Computed values

rev-vdW-DF2 gives the reaction RuO(cymene)* → Ru(cymene)* + O* on Ru(10-15) precovered with 8.9 O per nm² (1.69 nm² cell, cymene: p-cymene) (remark: the layer has a lower arrangement that the search missed; the search may have missed a lower arrangement of the layer) a ruthenium-oxygen distance in the activated complex (bond being broken) of 2.39 Å, an imaginary frequency of the transition state (magnitude, rigid slab) of 43 cm^-1, a net Bader charge of the adsorbate at the transition state of -0.02 e and a zero-point energy correction to the forward activation energy of 0.00 eV.